compound, case, functional, remark, "surface stress f_xx (x along the 6.20 Å cell edge, tensile > 0) [N/m]", surface stress perpendicular to the 6.20 Å cell edge (tensile positive) [N/m], magnitude of the shear component of the surface stress along the 6.20 Å axis [N/m]
a free-standing (0001) film of 3 cation layers cut from wurtzite (P63mc) AlN, "2×2 cell, with 3 × (OH⁻ added on the positive face and H⁺ added on the negative face) per 33 Å² cell", r2SCAN+rVV10, not checked against measurements, 2.70, 2.17, 0.03